Calculated properties

According to HISS, potassium neodymium selenide (KNdSe₂) (R-3m, No. 166) has a computed band gap of 3.0 eV.
At the HSE06 level, CdHfN2 (R-3m) (+1.6% biaxial strain in the (0001) plane, other dimensions held) shows a computed band gap of 2.6 eV.
At the LDA level, ordered Mg₀.₅Zn₀.₅KHF₂ (I4/mmm, No. 139) shows a computed band gap of 4.5 eV.
At the LDA level, ordered InP₀.₂₅Sb₀.₇₅ (R3m, No. 160) (using the Ga₄PSb₃ cell parameters) shows a computed band gap of 0.0 eV.
According to vdW-DF2, the Co-Pt compound CoPt₈ (I4/mmm, No. 139) has a computed band gap of 0.0 eV.
At the PBEsol+D3(BJ) level, cinnabar-type HgSe (P3₂21, No. 154) (under biaxial strain of -1.5% in the (11-20) plane) shows a computed band gap of 0.5 eV. When unstrained HgSe (F-43m) is measured, the band gap is 0.0 eV (zero-gap material).
According to LAK, Fr2MnI5Cl (I4mm) has a computed band gap of 0.0 eV.
According to WC, CsGeSbI6 (P312) (at 4 GPa) has a computed band gap of 1.9 eV.
At the HSE06 level, calcium iron cobalt phosphide (CaFeCoP₂) (I-4m2, No. 119) (using the BaFeCoP₂ cell parameters) shows a computed band gap of 0.0 eV.
According to r2SCAN, L10 NiFe (P4/mmm, No. 123) (-3% [100] uniaxial strain) has a computed band gap of 0.0 eV.
At the HSE06 level, CsRbH2Te2 (Pm) (on the lattice of CsRbH2Se2) shows a computed band gap of 3.1 eV.
According to mBJ, vanadium indium bismuth fluoride (VInBiF₆) (P3, No. 143) has a computed band gap of 2.2 eV.